DFT results

formula; space group; case; theory; remark; result; experiment
(100)-oriented AlPO4 surface; I-4, no. 82; 5.1 Å thick film; DFT (PBE); doubtful: it includes the strain energy of another functional's geometry; surface energy 0.61 J/m²; -
BaNiS2; P4/nmm, no. 129; point defect Al_Ni, dopant: Al, 12.5%; DFT (PBE); -; "density of states within about 0.4 eV of the Fermi level 0.521 states/eV per atom; spin polarisation near the Fermi level -7.38 %; net spin moment of the cell 2.066 μB; largest spin moment on one atom 0.523 μB"; -
TiO2; Pnma, no. 62; point defect N_O (2-fold site), on 1 of 16 sublattice sites; DFT (PBEsol); -; "lattice constant a 6.035 Å; lattice constant b 3.772 Å; lattice constant c 8.856 Å; mean distance from the doped site to its 2 nearest neighbours 1.880 Å; change in volume per atom 1.507 %"; -
(11-20)-oriented ZrRuN2 surface; R-3m, no. 166; 9.9 Å thick film; CHGNet 0.3.0 (machine-learned potential); -; surface energy 0.35 J/m²; -
ordered CdSe0.25Te0.75; Pmm2, no. 25; -; DFT (PBEsol); -; "calculated widest gap near the Fermi level 0.469 eV; calculated gap between filled and empty levels 0.469 eV"; -
Bi2In2As3Br3; -; freestanding sheet; HSE06@PBE; -; "calculated widest gap near the Fermi level 0.936 eV; calculated gap between filled and empty levels 0.936 eV"; -
SrTiO3; Pm, no. 6; point defect Ni_Ti, on 1 of 6 sublattice sites; hybrid DFT (HSE06); doubtful; calculated widest gap near the Fermi level 1.853 eV; undoped SrTiO3 (perovskite): band gap = 3.2 eV (indirect, approximate)
beta-Sn3N4; -; -; PET-OMat-S (machine-learned potential); without LO-TO splitting; highest zone-center phonon 734 cm⁻¹; -